HSE06+D3(BJ) gives Mo5S6Se4 (Cm) (remark: doubtful) an electron effective mass of 0.62 m_e.
r²SCAN+D3(BJ) gives Al2InSc2N5 (R3m, No. 160) an electron effective mass of 0.51 m_e.
mBJ predicts that BeHg3Se2Te2 (Cmm2) has an electron effective mass of 0.09 m_e.
DFT (LDA) predicts that Bi3O4I (P4/mmm) has an electron effective mass of 0.20 m_e.
DFT (PBEsol) gives IrCdRbBrCl5 (P1, No. 1) an electron effective mass of 2.25 m_e.
rVV10 predicts that ordered InSe0.25S0.75 (Pm, No. 6) (remark: doubtful: the gap is so narrow that the bands may be inverted) has an electron effective mass of 0.07 m_e.
DFT (r2SCAN) gives ordered Sn0.25Ge0.125Si0.625 (Cmm2, No. 35) an electron effective mass of 0.32 m_e.
DFT (PBEsol) predicts that SiSe2 (I-42d) has an electron effective mass of 0.49 m_e.